Simulation summary

compound & space group & system & theory & remark & result \\
\hline
reaction Rh(C2H4)2(acac)* + O* → Rh(CH3C(O)CHC(CH2)O)(C2H4)2* + OH* on Rh(111) & - & acac: acetylacetonate & harmonic transition-state theory on rev-vdW-DF2 & this method missed its lab check on barriers & log10 of the forward rate constant in site⁻¹ s⁻¹ at 200 °C and unit coverages 2.9; log10 of the forward rate constant in site⁻¹ s⁻¹ at 300 °C and unit coverages 4.7; log10 of the forward rate constant in site⁻¹ s⁻¹ at 400 °C and unit coverages 5.9; log10 of the reverse reaction rate per site in s⁻¹ at unit coverages and 300 °C 2.7 \\
one tin atom on free-standing monolayer 1H-MoS$_{2}$ with one molybdenum vacancy & - & - & rev-vdW-DF2 on r2SCAN+rVV10 geometries & the same calculation in r2SCAN+rVV10 missed its lab check & maximum binding energy over all sites, relative to the free atom (positive = bound) 5.07 eV; energy of the transition state for crossing the sheet, with the free atom as zero -3.48 eV; most favorable site energy, adatom on the perfect sheet as reference -3.87 eV; energy at the top of the pass-through path measured from the adatom state on the pristine monolayer -2.27 eV \\
Ni2Al3 & P-3m1 & (0001) surface, outer planes as cut: Al/Al/Ni/Al at depths of 0.0/1.4/2.5/3.2 Å, axes: 4.0 × 4.0 × 4.9 Å & optB88-vdW//rev-vdW-DF2 & not checked against measurements & work function Φ 4.58 eV \\
B-Ta2O5 & C2/c & W on Ta's site & r2SCAN with HSE06 band edges & spin-orbit coupling matters here, and is left out; less sure for a partly filled d or f shell; a charge may not be stable; the host's gap is unsure & (0/-) CTL above the VBM 4.03 eV; (0/-) CTL below the CBM 0.71 eV; (-/2-) CTL above the VBM 4.24 eV; (-/2-) CTL below the CBM 0.50 eV; (2-/3-) CTL above the VBM 4.55 eV; (2-/3-) CTL below the CBM 0.19 eV \\
amorphous In-Ga-Zn-O (In:Ga:Zn = 1:3:2) & - & O vacancy holding one H (charge 0; as H on metal; the missing O was bonded to 2 Ga and 1 Zn; nearest metals Zn at 1.4 Å, Ga at 1.9 Å, Ga at 2.3 Å, Zn at 3.1 Å and Zn at 3.7 Å) & HSE06 & not checked against measurements; a learned potential made the glass & energy relative to the average of the two neighboring charge states (positive if this form is never stable) 1.20 eV \\
reaction NbCp(CO)4(g) + 4 SiH3Cl(g) → NbSi2(s) + 5/3 CH3CCH(g) + 2 SiCl2(g) + 4 CO(g) + 31/6 H2(g) & - & - & r2SCAN+rVV10//rev-vdW-DF2 & this method missed its lab check, putting depositions too far uphill & electronic contribution to the reaction energy 7.68 eV; reaction free energy at 200 °C with each gas at 1 bar 2.09 eV; reaction free energy at 300 °C with each gas at 1 bar 1.03 eV; reaction free energy at 400 °C with each gas at 1 bar -0.03 eV \\
reaction Ru(EtCp)2(g) + 7 N2H4(g) → Ru(s) + 14 HCN(g) + 16 H2(g) & - & - & ωB97M-V with measured sublimation enthalpies & this method missed its lab check & reaction enthalpy ΔH at T = 298 K 12.86 eV \\
the gas-phase dissociative electron attachment e⁻ + Ru(CO)2(N2) → Ru(CO)(N2)⁻ + CO & - & - & ωB97M-V//ωB97X-D3(BJ) & not checked against measurements & 0 K thermochemical limit for the reaction 0.48 eV \\
a free-standing (112) film of 8 cation layers cut from tetragonal (P42/nmc) Hf0.5Zr0.5O2 & - & indexed on a 3.6 × 3.6 × 5.2 Å cell, Hf and Zr in alternate planes, 2×1 cell, bare & r2SCAN+rVV10 & not checked against measurements; it may have no barrier to the lower form; only metastable & avg. bond length (cation layer no. 1 from the surface, top/bottom avg.) 2.086 Å; avg. bond length (cation layer no. 2 from the surface, top/bottom avg.) 2.117 Å; avg. bond length (cation layer no. 3 from the surface, top/bottom avg.) 2.167 Å; avg. bond length (cation layer no. 4 from the surface, top/bottom avg.) 2.144 Å \\
low-density amorphous structure of InGaZnO$_{4}$ at 5.24 grams per cubic centimetre & - & Zn atom (neighbours O at 1.91, 1.94 and 1.95 Å; nearest metal Ga at 3.02 Å; 3.47 Å from the defect) at interstitial H (charge +1; as a hydroxyl; nearest metals Zn at 2.6 Å, Zn at 2.6 Å, In at 2.8 Å, In at 2.9 Å and Ga at 3.2 Å) & HSE06 on r2SCAN geometries & such values missed their lab check; a learned potential made the glass & zinc-67 quadrupolar coupling C_Q 46.9 MHz; electric-field-gradient (EFG) asymmetry η 0.44 \\
amorphous HfO2 with 6.7 OH per nm² & - & tricarbonyl(trimethylenemethane)ruthenium adsorbed on a full inhibitor layer of butylphosphonic acid (bound by BuPO3H2 + OH* → PC4H10O3* + H2O; 3.3 per nm²), less one molecule per cell,, 1.19 nm² cell, gas at 10 Pa & transition-state theory on r2SCAN+rVV10 & not checked against measurements; one patch of a glass that a learned potential made; with estimated vibrations & log₁₀ of the equilibrium fractional surface coverage of the undissociated molecule at 250 °C, reactions excluded -6.0 \\
amorphous In-Ga-Zn-O (In:Ga:Zn = 2:1:2) & - & O atom (bonded to 1 In and 2 Ga; 2.96 Å from the defect) at an O vacancy holding one H (charge -1; as H on metal; the missing O was bonded to 1 In, 1 Ga and 1 Zn; nearest metals Ga at 1.9 Å, Zn at 1.9 Å, In at 2.2 Å, In at 3.5 Å and Ga at 3.5 Å) & r2SCAN & such values missed their lab check; a learned potential made the glass; it may ionize in a larger cell; metals trap two of the electrons, and in HSE06 such forms are almost never as stable as charge +1 & C_Q(¹⁷O) -3.38 MHz; electric-field-gradient (EFG) asymmetry η 0.51 \\
reaction Ni(CH2CHCH2)(Cp)* → Ni(cyclo[CCHCHCHCH])(CH2CHCH2)* + H* on Al/Ni-terminated NiAl(110) & - & - & RPBE//rev-vdW-DF2 & the reactant is unbound in this method, so this means little & reaction barrier measured from the adsorbed reactant 1.32 eV \\
Pt_Si in ZrSi$_{2}$(021) (Si termination, depth 5.6 Å) & - & axes c < a < b & rev-vdW-DF2 & this method missed its lab check on pure metals & formation energy of substitutional Pt on the Si site (referenced to the elemental solids) 0.40 eV \\
Cu & Fm$\bar{3}$m & Os on Cu's site at the coherent twin boundary on (111) & PBEsol on r2SCAN geometries & not checked against measurements & ΔE$_{seg}$ (site adjacent to the fault plane, nearest position, negative = segregation favored) 0.032 eV; segregation energy at the lowest-energy site near the fault (negative = bound) -0.017 eV \\
bare W(110) & - & reaction Hf(NO3)4 → HfN4O12* (with its ring open) at a full inhibitor layer of acetylacetone (enol) (bound by Hacac → C5H7O2* + ½ H2; 2.7 per nm²), 1.48 nm² cell & optB88-vdW//r2SCAN+rVV10 & not checked against measurements; other bonds change too & reaction energy to the adsorbed products, relative to the separated reactants -6.50 eV \\
β-Si$_{3}$N$_{4}$ & P6$_{3}$/m & Cd$_{Si}$ defect & r2SCAN with HSE06 band edges + a polaron self-interaction correction & such peaks were too low in GaN & PL peak position for radiative electron capture by the -1 charge state 3.14 eV \\
amorphous Si$_{2}$N$_{2}$O (1.7 NH$_{2}$/nm², 3.4 OH/nm², 3.4 NH/nm²) & - & reaction N-H* + SiHCl3 → N-SiHCl2* + HCl, 1.18 nm² cell & ωB97M-V//r2SCAN+rVV10 & r2SCAN+rVV10 missed its lab check on barriers; its edge-sharing tetrahedra may be unusually reactive; one patch of a glass that a learned potential made; the slab has a lower form & energy of the transition state with respect to the separated reactants -0.07 eV \\
zinc-blende GaAs & - & Li$_{i}$ defect, in the growth that favours it most, with chemical potentials relative to the elements of -0.87 eV for Li & r2SCAN with HSE06 band edges & a lower state may be missing; not checked against measurements & defect formation energy ΔH$_{D}$,q (q = +1, E$_{F}$ = E$_{V}$) -0.16 eV; formation energy (E$_{F}$ = E$_{g}$/2) 0.51 eV \\
elementary step SiH$_{3}$I* → SiH$_{3}$* + I* at the Si/Ti-terminated (0001) surface of Ti$_{5}$Si$_{3}$ & - & - & optB88-vdW//rev-vdW-DF2 & the same calculation in rev-vdW-DF2 missed its lab check; the program warned about an electronic state; an adsorbate has partly split; it probably has a faster way to split & reaction barrier measured from the adsorbed reactant 0.42 eV \\
amorphous SiO$_{2}$ with 4.1 OH/nm² & - & reaction [C7H17NO2Si]H* + MoO2Cl2 → [C7H17NO2Si]MoO2Cl* + HCl at a full inhibitor layer of (3-aminopropyl)triethoxysilane (bound by APTES + H* → SiC7H18NO2* + C2H6O; 1.4 per nm²), 1.45 nm² cell, gas at 10 Pa & transition-state theory on rev-vdW-DF2//r2SCAN+rVV10 & not checked against measurements; one patch of a glass that a learned potential made; the slab has a lower form; with estimated vibrations & lg(k/s⁻¹) for the reaction starting from the adsorbed state, 400 °C 5.2 \\
gaseous GaMe(OSiH3) & - & name: methyl(siloxo)gallium & binary-encounter-Bethe (BEB) theory on Hartree-Fock orbitals with an ωB97M-V threshold & not checked against measurements & electron-impact TICS at 50 eV 10.6 Å²; electron-impact TICS at 70 eV 11.2 Å²; electron-impact TICS at 100 eV 10.9 Å²; electron-impact TICS at 200 eV 8.80 Å²; electron-impact TICS at 500 eV 5.34 Å²; electron-impact TICS at 1000 eV 3.32 Å² \\
gas-phase dissociative ionization e⁻ + GaMe3(NH3) → GaMe3⁺ + NH3 + 2 e⁻ & - & - & r2SCAN-D4//ωB97X-D3(BJ) & not checked against measurements & 0 K thermochemical limit for the reaction 9.04 eV \\
wurtzite-type Al$_{0.67}$Sc$_{0.33}$N with boron substituted on 8.33% of the cation sites & - & stress-free, one quasi-random Al28Sc16B4N48 cell, single domain & r2SCAN+rVV10 & - & e33^clamped-ion -0.44 C/m²; e33 (internal-strain contribution) 2.59 C/m²; clamped-ion elastic constant C33 374 GPa \\
amorphous In-Ga-Zn oxide (In:Ga:Zn = 3:1:1) & - & O atom (bonded to 4 In at 2.08 to 2.57 Å), defect-free, quenched sample 3 & LAK on r2SCAN geometries & such values missed their lab check; a learned potential made the glass & C_Q(¹⁷O) 2.50 MHz \\
electron-induced loss of a singly charged fluorine cation from gas-phase ZrF$_{2}$Cl$_{2}$ leaving neutral ZrFCl$_{2}$ and 2 free electrons & - & - & ωB97M-V//ωB97X-D3(BJ) & not checked against measurements & 0 K thermochemical limit for the reaction 23.97 eV \\
HCl-adsorbed β-Ga$_{2}$O$_{3}$(010) (rearranged, initially clean, 5.1 molecules/nm²) & - & 1.37 nm² cell & r2SCAN+rVV10 & a rebuilt layer, which a real surface needn't reach & modification-induced vacuum level shift, measured against the potential deep inside the slab -0.31 eV \\
elementary step SiCl(CH3)2* + * → SiClCH3* + CH3* on Mo(110) & - & - & harmonic transition-state theory on r2SCAN+rVV10//rev-vdW-DF2 & the same calculation in rev-vdW-DF2 missed its lab check on barriers; only an estimate, as no saddle converged; a reactant or product has no intact minimum & log10 of the reverse reaction rate per site in s⁻¹ at unit coverages and 300 °C 7.1 \\
MgO & Fm$\bar{3}$m & nearest-neighbor V$_{Mg}$–V$_{O}$ pair, charge -1, spin 1/2, about C4v symmetry, nucleus: Mg with 5 O at 2.04 to 2.09 Å, with the most spin & DD-PBE0 on HSE06 geometries & the isotropic part lacks core polarization & ²⁵Mg Fermi contact term a$_{iso}$ -22.0 MHz; ²⁵Mg axial hyperfine parameter b (A∥ = a + 2b) -2.12 MHz \\
amorphous indium-zinc oxide (1:3 In:Zn) & - & Zn atom (bonded to 5 O; 3.27 Å from the defect) at an O vacancy holding two H (charge 0; as two H on metals; the missing O was bonded to 1 In and 3 Zn; nearest metals Zn at 1.9 Å, Zn at 2.1 Å, Zn at 2.2 Å, In at 2.3 Å and Zn at 3.0 Å) & HSE06 on r2SCAN geometries & such values missed their lab check; a learned potential made the glass & zinc-67 quadrupolar coupling C_Q 21.4 MHz \\
bare TiN(100) & - & reaction MoCl5 → MoCl4* + Cl* at a full inhibitor layer of 1,2,4-triazole (bound by triazole → C2H2N3* + ½ H2; 5.6 per nm²), less one molecule per cell,, 1.78 nm² cell & optB88-vdW//r2SCAN+rVV10 & not checked against measurements; from a constrained structure, not a true saddle & energy of the transition state with respect to the separated reactants -2.62 eV; ΔE‡ shift of the TS level by the inhibitor (inhibited − uninhibited, best site on each) 2.45 eV \\
amorphous In-Ga-Zn-O (In:Ga:Zn = 4:2:3) & - & In atom (bonded to 6 O; 3.21 Å from the defect) at interstitial H (charge -1; as H on metal; nearest metals Zn at 1.7 Å, In at 2.0 Å, Zn at 2.4 Å, Ga at 3.2 Å and In at 3.2 Å) & HSE06 on r2SCAN geometries & such values missed their lab check, which had only other elements; a learned potential made the glass; usually not the lowest form at this charge & C_Q (e²qQ/h) of ¹¹⁵In -163 MHz \\